Computed values

| compound | symmetry | system | method | remark | result |
|---|---|---|---|---|---|
| Ta$_{7}$NbC$_{4}$ | Pm | - | rev-vdW-DF2 | - | average DOS within approximately ±0.4 eV of the Fermi level 0.282 states/eV per atom |
| Sc$_{3}$RhCo$_{2}$ | I4/mmm | I4/mmm atomic arrangement with 56% mixed pairs | PBEsol | - | volumetric mass density 6.489 g/cm3; mean nearest-neighbour (NN) spacing 2.690 Å; unit-cell parameter a 4.411 Å; c lattice constant 18.71 Å |
| Sc$_{4}$TiMnPt$_{6}$ | P-3m1 | - | PBEsol | - | magnetic moment 0.30 μB/atom |
| ZrNb$_{2}$Mn | P4/mmm | - | PBEsol | - | average DOS within approximately ±0.2 eV of the Fermi level 0.967 states/eV per atom; ⟨v$_{F}$⟩ 3.602 10⁵ m/s |
| InAl2As2Sb | Cm | - | vdW-DF-cx | - | average electron effective mass 0.06 m_e |
| MgLa$_{2}$C$_{2}$ | I4/mmm | - | WC | - | R at 589 nm 42.75 %; index of refraction n for 589 nm light 2.373; k at 589 nm 2.281; index of refraction n for 193 nm light 1.715; k at 193 nm 1.392 |
| Ga3AlNSb3 | Pmm2 | - | r2SCAN+rVV10 | - | average DOS within approximately ±0.2 eV of the Fermi level 0.119 states/eV per atom |
| NbNi$_{3}$Te$_{4}$ | P-43m | - | PBEsol | - | average DOS within approximately ±0.2 eV of the Fermi level 1.094 states/eV per atom |
| Li2TeCl6 | P-31c | - | HSE06+D3(BJ) | doubtful: it includes the strain energy of another functional's geometry | energy measured from that of the P-31m ordering with an unlike-pair fraction of 67% -0.458 meV per atom |
| BaYMn$_{4}$P$_{4}$ | P4/mmm | pressurized to 3 GPa | LDA | - | magnetic moment 0.14 μB/atom |
| Mg$_{4}$Pd$_{3}$Au | R-3m | - | optB88-vdW | - | cell volume per atom 16.6 Å3/atom |
| Hf$_{5}$ZrC$_{2}$P$_{2}$ | Amm2 | +3% biaxial (100) strain at constant perpendicular cell length | r2SCAN | - | average DOS within approximately ±0.2 eV of the Fermi level 0.368 states/eV per atom; total energy per atom referenced to zero strain 34.11 meV per atom; avg. in-plane stress (+ = tension) 10.59 GPa |
| KHg4Bi3 | P4/mmm | -4.5% biaxial strain in the (001) plane | LDA | - | calculated band-gap energy 0.00 eV |
| Be$_{6}$CdHgTe$_{8}$ | F-43m | - | TPSSh | - | calculated lowest direct band-gap energy E$_{dir}$ 1.764 eV; median energy of optical excitations 5.529 eV |
| Ca$_{2}$H$_{3}$Br | P-3m1 | - | HSE06 | - | calculated band-gap energy 2.56 eV |
| potassium tetrachloroplumbate(II) | C2/m | cell parameters taken from Rb$_{2}$PbCl$_{4}$ | PBEsol | - | θ$_{D}$ from elastic constants 136.5 K |
| AgCu$_{7}$O$_{4}$ | C2/m | - | rSCAN | - | average electron effective mass 2.12 m_e |
| Sc$_{2}$Cu$_{2}$Al$_{2}$InSn | Cmmm | - | HSE06 | - | θ$_{D}$ from elastic constants 374.7 K |
| Nb$_{3}$Ru$_{2}$Mo$_{3}$ | Immm | - | r2SCAN | - | average DOS within approximately ±0.2 eV of the Fermi level 0.991 states/eV per atom |
| In$_{3}$AlAs$_{2}$Sb$_{2}$ | P3m1 | - | r2SCAN | - | volumetric mass density 5.247 g/cm3; mean nearest-neighbour (NN) spacing 2.647 Å; unit-cell parameter a 4.388 Å; c lattice constant 14.52 Å; average Al-site bond length (4 nearest neighbors) 2.584 Å |
| Pb$_{2}$LaNbO$_{6}$ | C2/m | - | SevenNet-l3i5+D3(BJ) (machine-learned potential) | - | frequency of the lowest Γ-point optical mode (negative values denote imaginary frequencies) -38.13 cm⁻¹ |
| RbNa2Bi | Cmcm | - | MACE-MPA-0 (machine-learned potential) | - | θ$_{D}$ from elastic constants 125.0 K |
| chalcopyrite zinc tin phosphide | I-42d | ε$_{biax}$ = +1% in the (001) plane | r2SCAN | - | photon energy at which the absorption coefficient reaches 10 μm⁻¹ 2.167 eV; R at 589 nm 36.71 %; index of refraction n for 589 nm light 4.038; k at 589 nm 0.374; index of refraction n for 193 nm light 1.480; k at 193 nm 2.543 |
| Fe3Ni4 | R3 | - | PBEsol | - | magnetic moment 1.47 μB/atom |